* Ba2V3O8(OH) (P21/m): r2SCAN+U net moment 0.00 μB/atom
* U<sub>6</sub>ON<sub>5</sub> (C2/m): r²SCAN net moment 0.00 μB/atom
* Na<sub>2</sub>Np<sub>2</sub>O<sub>7</sub> (C2/m): r2SCAN+U net moment 0.00 μB/atom
* Cs2LiPuAt6 (Fm-3m): r2SCAN+rVV10 net moment 0.50 μB/atom
* CrFeB (Fmmm): r²SCAN net moment 0.00 μB/atom
* Ce<sub>3</sub>W<sub>2</sub>N<sub>6</sub> (I4/mmm): r²SCAN net moment 0.00 μB/atom
* Li4Ni3Sn3Nb2O16 (Cm): r2SCAN+U net moment 0.00 μB/atom
* LaY<sub>2</sub>Ag (P4mm): r²SCAN net moment 0.00 μB/atom
* MnFeGe (Pnma): r²SCAN net moment 1.79 μB/atom
* BiCuNpO<sub>6</sub> (P-31c): r²SCAN net moment 0.00 μB/atom
* ZrTi<sub>2</sub>Sb<sub>3</sub> (Pmc2<sub>1</sub>): r²SCAN net moment 0.45 μB/atom
* ZrTiAl<sub>2</sub> (P4/mmm): r²SCAN net moment 0.00 μB/atom
* Rb3CuMg2Br9 (C2/m): r2SCAN+rVV10 net moment 0.00 μB/atom
* WOTe<sub>7</sub>Cl<sub>5</sub> (Pcca): r2SCAN+rVV10 net moment 0.00 μB/atom
* ScTi<sub>3</sub>S<sub>6</sub> (P-1): r²SCAN net moment 0.00 μB/atom
* TiV5 (C2/m): r²SCAN net moment 0.00 μB/atom